Sc₃In₅ in Cmmm, point defect Al_In (site 3 of 3), 1 out of 20 by HSE12s => average DOS within approximately ±0.4 eV of the Fermi level 0.473 states/eV per atom
Si₂GeSn in Imm2, neutral point defect Vac_Si (next to 1 Ge, 1 Si and 2 Sn), periodic cell with 32 atoms by r2SCAN meta-GGA => average DOS within approximately ±0.4 eV of the Fermi level 0.150 states/eV per atom